Computed values

We ran ωB97M-V/SMD//B3LYP-D4 with no outer waters on [Sb(C2H3O2)(OH)5]⁻ in aqueous solution (octahedral, singlet, ligand bound by 1 carboxyl O; ligand, in any protonation state: acetate) and found that its Wiberg bond order from Sb to the ligand's carboxyl O is 0.39, its lowest Wiberg bond order from Sb to hydroxide is 0.58 and its highest Wiberg bond order from Sb to hydroxide is 0.62.